Computed values

At the HSE06 level, ZnAlSbTe [No. 31] (temperature: 300) shows a phonon thermal conductivity along c at 300 K from Boltzmann transport calculations with the HSE06 hybrid functional of 13.78 W/(m·K).